Simulation summary

| Crystal | Case | Method | Shortest bond length from Cr to ammonia [Å] | Longest bond length from Cr to ammonia [Å] | Chromium–water bond length [Å] |
|---|---|---|---|---|---|
| triply charged cation [Cr(NH3)5(H2O)]³⁺ in water | octahedral, quartet | B3LYP-D4/C-PCM with no outer waters | 2.062 | 2.087 | 2.053 |